Computed values

r2SCAN run on Ca2Ag3Al5 (Ibam) finished: electric field gradient (EFG) V_zz at calcium nuclei = 1.38 ×10²¹ V/m², η of the EFG at Ca = 0.11, magnitude of C_Q(Ca) = 1.36 MHz, highest Ca NQR frequency = 0.291 MHz
r2SCAN run on Na2SrThF8 (I-4m2) finished: formation enthalpy = -3.93 eV per atom
r2SCAN+U shifted to the HSE06 gap run on MgFe2PdO6 (R3) finished: ordinary refractive index at 589 nm = 2.86, refractive index n_c at 589 nm = 2.84
r2SCAN run on ScMg2Bi (P4/mmm) finished: average net Bader charge per Sc atom = 1.15 e, average net Bader charge per Mg atom = 0.65 e, average net Bader charge per Bi atom = -2.46 e
r2SCAN+rVV10 run on C14H12CuN4O4 (P21/c) finished: average net Bader charge per Cu atom = 1.15 e, average net Bader charge per C atom = 0.56 e, average net Bader charge per O atom = -1.24 e, average net Bader charge per N atom = -1.34 e, average net Bader charge per H atom = 0.12 e
r2SCAN run on Sr2BiAuO6 (C2/m) finished: shortest Au–O distance = 1.99 Å, shortest Bi–O distance = 2.04 Å, shortest Sr–O distance = 2.45 Å
r2SCAN+U run on Sr3TiV2O9 (C2) finished: shear modulus of elasticity = 113 GPa, modulus of elasticity in tension = 279 GPa, Poisson's ratio = 0.23, ρ_calc = 5.28 g/cm3, B = 175 GPa, elastic anisotropy index Aᵁ = 0.01
r2SCAN run on Sr2Au4ZnGa3 (P-4m2) finished: mean Bader atomic volume of strontium = 18.9 Å³, mean Bader atomic volume of gold = 27.2 Å³, mean Bader atomic volume of zinc = 15.9 Å³, mean Bader atomic volume of gallium = 16.9 Å³
r2SCAN run on Sr2CeSnO6 (P21/c) finished: electric field gradient (EFG) V_zz at tin nuclei = 1.19 ×10²¹ V/m², η of the EFG at Sn = 0.70
HSE06 run on BaSr2CoF8 (P2/m) finished: calculated band-gap energy = 5.54 eV
r2SCAN run on Sr2IrGe2 (C2/m) finished: average net Bader charge per Sr atom = 1.33 e, average net Bader charge per Ir atom = -1.35 e, average net Bader charge per Ge atom = -0.66 e
r2SCAN run on Er12Re5C15 (P-62m) (remark: 4f levels left out) finished: calculated E_g^SOC = 0.00 eV
r2SCAN+SOC run on Ca3VBr8 (R-3m) finished: magnetocrystalline anisotropy K = 0.013 MJ/m³, magnetic anisotropy energy (MAE) = 0.030 meV per magnetic atom
r2SCAN run on SrNi2Rh (R3m) finished: cell volume per atom = 19.7 Å³ per atom
r2SCAN+rVV10 run on C11H18O3S2 (P21) finished: effective electron mass in the b direction = 1.6 m_e, effective electron mass at 2° to the a* axis = 1.9 m_e, effective mass of electrons at an angle of 2° to the crystallographic c axis = 2.3 m_e
r2SCAN run on FePd3 (Imm2) finished: electronic density of states at the Fermi level N(E_F) = 0.51 per eV per atom
r2SCAN run on ScNiIn (P-62m) finished: absorptive part ε_2 of the interband dielectric function averaged from 800 to 2500 nm = 29
r2SCAN+U run on Y4Mo4O11 (Pbam) finished: Y 4d PDOS per atom integrated over occupied states = 1.2, centroid of the occupied Y 4d PDOS (E_VBM = 0) = -3.73 eV, Mo 4d PDOS per atom integrated over occupied states = 4.3, centroid of the occupied Mo 4d PDOS (E_VBM = 0) = -3.29 eV, O 2p PDOS per atom integrated over occupied states = 4.9, centroid of the occupied O 2p PDOS (E_VBM = 0) = -3.69 eV
r2SCAN run on CaHfZn (P4/nmm) finished: shortest Hf–Zn distance = 2.84 Å, shortest Ca–Zn distance = 3.17 Å
r2SCAN+rVV10 run on C10H11NTe (P-1) finished: energy above the convex hull = 292 meV per atom, cohesive energy (E_coh) = 4.67 eV per atom, ρ_calc = 1.90 g/cm3, formation energy with SOC = 0.117 eV per atom
r2SCAN run on Sr2Pd3Al5 (Ibam) finished: σ_abs/V for a small spherical nanoparticle in water at λ = 400–700 nm = 30 μm²/μm³, σ_abs/V for a small spherical nanoparticle in water at λ = 700–1350 nm = 4.1 μm²/μm³
r2SCAN run on Ca3Pt4In7 (C2/m) finished: electronic density of states at the Fermi level N(E_F) = 0.38 per eV per atom
r2SCAN run on ordered Sr0.5Ca0.5CuZn (P-3m1) finished: calculated band-gap energy = 0.00 eV
r2SCAN run on Ga3Sn(BO3)4 (R32) finished: Ga 4s PDOS per atom integrated over occupied states = 0.5, centroid of the occupied Ga 4s PDOS (E_VBM = 0) = -8.67 eV, Ga 4p PDOS per atom integrated over occupied states = 0.8, centroid of the occupied Ga 4p PDOS (E_VBM = 0) = -6.51 eV, Sn 5s PDOS per atom integrated over occupied states = 1.4, centroid of the occupied Sn 5s PDOS (E_VBM = 0) = -5.47 eV